DFT-LDA run on Mn3Ge [P63/mmc], at 8 GPa finished: net magnetic moment = 0.86 μB per atom [experiment: Mn3Ge (D0_22, I4/mmm) at ambient pressure: saturation moment per atom 0.23 μB (298 K, composition Mn3.4Ge)]